Calculated properties

We ran DFT-r2SCAN on GeSiP<sub>2</sub>N<sub>6</sub> in C2/c, #15 and found that its shear modulus of elasticity is 214 GPa and its E is 506 GPa.
When TiCrS<sub>2</sub> in P6<sub>3</sub>/mmc, #194 is calculated with DFT-r2SCAN, the shear modulus of elasticity is 70 GPa and the E is 172 GPa.
When Cr<sub>2</sub>La<sub>3</sub>N<sub>6</sub> in I4/mmm, #139 is calculated with DFT-PBE, the shear modulus of elasticity is 70 GPa and the E is 182 GPa.
We ran r2SCAN+U on Y3Co3Fe2O12 in Ia-3d and found that its shear modulus of elasticity is 76 GPa and its E is 197 GPa.